First-principles data

Within PET-MAD-S 1.6 (machine-learned potential), a neutral Al vacancy in Y4Au3Al [Pmm2] (32-atom cell, from the pure elements) is found to have an energy of formation of 1.32 eV.
Neutral antisite cadmium on the magnesium sublattice (6-fold site) in ordered Mg1.5Cd0.5SnO4 [Imm2, no. 44] (28-atom cell, μi = μi(pure element)) was studied in HSE06 hybrid DFT, where its energy of formation equals 3.94 eV.
The neutral aluminum vacancy (site 4 of 5) in Ga2Al5PAs6 [Cm, no. 8] (28-atom cell, μi = μi(pure element)) was studied in GGA-PBEsol, where its energy of formation equals 4.07 eV.
The neutral gallium vacancy (site 6 of 6) in Ga6AlAsSb6 [R3m, no. 160] (42-atom cell, μi = μi(pure element)) was studied in r2SCAN meta-GGA, where its energy of formation equals 2.71 eV.